Computed values

With GGA-PBE, we obtain for Pb3S2Se (P3m1) (pressurized to 4 GPa) a ρ_calc of 6.717 g/cm3, a mean nearest-neighbor separation of 2.747 Å and a mean bond length between the Pb site and its 4 nearest neighbours of 2.836 Å. With GGA-PBE, we obtain for GaAl2Sb3 (I-4m2) ([001] axis strained uniaxially by -1%) a theoretical bandgap energy of 0.70 eV. With GGA-PBEsol, we obtain for CdZn2SeTe2 (Cm) (remark: without LO-TO splitting) a highest Γ-point phonon frequency of 208 1/cm. With PET-MAD-S 1.6 (machine-learned potential), we obtain for Li2ScTa (Pmm2) a volume per atom of 18.9 Å3/atom. With CHGNet 0.3.0 (machine-learned potential), we obtain for ordered In0.5Ga0.5Sb (P3m1) (under biaxial strain of -1% in the (0001) plane) a strain energy per atom of 0.627 meV atom⁻¹ and an average of the two in-plane principal stresses (tension taken as positive) of -0.298 GPa. Calculations on ordered PtGe0.5Si0.5 (Cm) with LDA yield a DOS within ~0.4 eV of E_F of 0.252 states/eV per atom. With GGA-PBEsol, we obtain for KSnP (P6_3mc) (same cell size and shape as KSnAs) a theoretical bandgap energy of 0.48 eV. With HSE03, we obtain for SnC (P63mc) (-3% uniaxial strain along [1-100]) a theoretical bandgap energy of 1.50 eV. With rev-vdW-DF2, we obtain for MgSn3O4 (P4mm) a lowest Γ-point phonon frequency excluding acoustic modes (imaginary reported as negative) of 34.55 1/cm. With MACE-MPA-0 (machine-learned potential), we obtain for Sc3LaO6 (R3) a Hill shear modulus of 65.40 GPa, a Young's modulus (Voigt–Reuss–Hill average) of 169.1 GPa, an elastic stiffness c11 of 266.7 GPa, an elastic stiffness c12 of 125.0 GPa, an elastic stiffness c13 of 80.98 GPa and an elastic stiffness c33 of 167.5 GPa. With rSCAN, we obtain for GaIn2BN4 (Cm) (pressurized to 6 GPa) a theoretical bandgap energy of 0.69 eV. Calculations on Pb3Si (P-6m2) with r²SCAN yield a volume per atom of 28.8 Å3/atom. Calculations on CoNi3Si2 (P2_1/m) (under biaxial strain of +3.6% in the (001) plane) with GGA-PBE yield a DOS within ~0.4 eV of E_F of 0.552 states/eV per atom. With GGA-PBE, we obtain for SnPb3Se2Te2 (C2/m) a theoretical bandgap energy of 0.32 eV. Measurements on HgTe (F-43m) find a formation enthalpy of -33.9 kJ/mol (298 K). Calculations on HgTe (F-43m) with MACE-MPA-0 (machine-learned potential) yield a ΔH_f of -0.19 eV atom⁻¹. With GGA-PBEsol, we obtain for Nb3CN2 (P-3m1) an a of 3.104 Å, a cell length c of 7.678 Å, a ρ_calc of 8.263 g/cm3 and a mean nearest-neighbor separation of 2.190 Å. Calculations on RhCo (P-6m2) with r²SCAN+rVV10 yield a volume per atom of 12.4 Å3/atom. Calculations on CoNiSi4 (P4/nmm) with MACE-MPA-0 (machine-learned potential) yield a volume per atom of 13.2 Å3/atom. Calculations on PtAg (P-6m2) (+2.25% uniaxial strain along [0001], other dimensions held) with PET-OMat-S (machine-learned potential) yield a strain energy per atom of 5.929 meV atom⁻¹ and a uniaxial stress (tension positive) of 4.971 GPa. Calculations on ZrTi2N3 (Immm) with r²SCAN+rVV10 yield a DOS within ~0.2 eV of E_F of 0.412 states/eV per atom. With GGA-PBE, we obtain for ScMn5Sn2C2 (I4/mmm) (under biaxial strain of +0.75% in the (110) plane) an a of 5.755 Å, a cell length c of 8.639 Å, a ρ_calc of 6.746 g/cm3, a mean nearest-neighbor separation of 2.226 Å, a shortest Mn nearest-neighbour distance of 2.020 Å and a longest Mn bond length in the first coordination shell of 2.065 Å. Calculations on ZrOHCl (Pmm2) (+0.8% biaxial strain in the (001) plane) with CHGNet 0.3.0 (machine-learned potential) (remark: doubtful: it relaxed to a cell whose proportions differ from the given one's by over 8%) yield a strain energy per atom of 0.342 meV atom⁻¹ and an average of the two in-plane principal stresses (tension taken as positive) of 0.693 GPa. With PBE+D3(BJ), we obtain for rock-salt barium selenide (under biaxial strain of +1.5% in the (001) plane) a strain energy per atom of 4.788 meV atom⁻¹ and an average of the two in-plane principal stresses (tension taken as positive) of 1.366 GPa. With GGA-PBE, we obtain for K4GeCS6 (Cm) (on the lattice of Ag4GeCS6) (remark: without LO-TO splitting) a highest Γ-point phonon frequency of 910 1/cm.